Pd2 Pt1 Zr1 (P4/mmm); r2SCAN; mean atomic volume: 16 Å³ per atom
Fe3Co4Si (I4/mmm), neutral Fe vacancy (8-fold site), 32-atom cell; PBEsol+DMFT; maximum long-time d-shell magnetic moment in the paramagnetic phase: 2.541 Bohr magnetons; maximum equal-time d-shell moment: 2.763 Bohr magnetons
Ge1 O4 Si1 (Pmmm); r2SCAN; lattice parameter along the a axis: 2.770 Å; unit cell dimension b: 6.079 Å; unit-cell parameter c: 6.096 Å
Al2 O3 (P21/c), (010) facet, 6.0-Å-thick slab; r2SCAN; electron affinity: 3.3 eV; vs observed: Al2 O3 (phase not stated): electron affinity 1.92 eV
Ge1 Ni2 V1 (P21/m), (010) facet, 7.6-Å-thick slab; PBEsol; WF: 4.6 eV
Ca2Pd4SnSi3 (P-4m2), In substituting for Sn, 1 in 4; HSE06; substitutional energy: 0.0 eV
Al2 Br1 Cl1 Te2 (Cm), neutral bromine interstitial, relative to the pure elements, supercell of 36 atoms; GAM (remark: doubtful: it includes the strain energy of another functional's geometry); ΔE_f: 1.0 eV
Cl6 Cs1 Sn1 Y1 (P312), (11-20) facet, 3.6-Å-thick slab; HSE06; theoretical E_g: 4.0 eV
Hf1 N1 Sc1 Zr2 (P2/m), substitutional titanium impurity at the zirconium site, 1 out of 12; r2SCAN; density of states within about 0.4 eV of the Fermi energy: 0.853 states/eV per atom
Sc3Rh2Ag (P4/mmm), (110) surface, 4.5 Å film; BEEF-vdW; WF: 3.7 eV
Ca2 Ni1 Sn2 (C2/m); MS0; density of states within about 0.4 eV of the Fermi energy: 0.511 states/eV per atom
Pt1 Si3 Y2 (Fmmm), neutral vacant yttrium site (next to 4 Pt and 8 Si), 24 atoms per supercell; r²SCAN+SOC; density of states within about 0.4 eV of the Fermi energy: 0.308 states/eV per atom
Pt2 S1 Se3 (P2/m); rev-vdW-DF2; mean atomic volume: 21 Å³ per atom
Ca1 Zn5 Zr4 (P4/mmm), (110) facet, 7.1-Å-thick slab; r²SCAN+SOC; theoretical E_g: 0.0 eV
Ru3 Sc1 Sn2 (P-3m1), neutral scandium-on-tin antisite (site 1 of 3), relative to the pure elements, supercell of 36 atoms; PBEsol; ΔE_f: 0.2 eV
Bi5SbS2Te7 (Cm), sheet, 1 layer; rVV10; ionization energy: 5.6 eV
F6 Li1 Sc1 Tl2 (Fm-3m), neutral vacant scandium site, 40 atoms per supercell; r2SCAN; mean outward NN displacement Δr around the defect: 0.251 Å; maximum atomic displacement in the host lattice: 1.101 Å
Ti3Ru2Cu (P4/mmm), (110) surface, 8.6 Å film; r2SCAN; surface energy: 2.3 J/m^2
Hg1 Mg1 Pb2 Se4 (I-42m); HSE06; theoretical E_g: 1.1 eV
Ba2PdGe (R3m); r²SCAN+SOC; density of states within about 0.2 eV of the Fermi energy: 0.526 states/eV per atom; average Fermi velocity: 3.418 10⁵ m/s
Al3 Cu2 Rh1 (P-3m1), (11-20) facet, 6.3-Å-thick slab; HSE06 (remark: doubtful: it includes the strain energy of another functional's geometry); surface energy: 1.4 J/m^2
Au6 Cu3 Mg5 (Amm2); r2SCAN; average distance between Cu and its 10 nearest neighbours: 2.792 Å
Ag2 Al1 Ga1 Se4 (Pc); r2SCAN; m_h* (harmonic average over directions): 0.407 m_0; ΔE_mix vs. Pna21 AgAlSe2 and Pna21 AgGaSe2: 1.439 meV atom⁻¹
Ag2 Sc1 Zn1 (Cmcm); r2SCAN; lattice parameter along the a axis: 5.887 Å; unit cell dimension b: 10.41 Å; unit-cell parameter c: 4.632 Å; D_calc: 7.628 g cm⁻³; average nearest-neighbor distance: 2.855 Å; minimum interatomic distance: 2.833 Å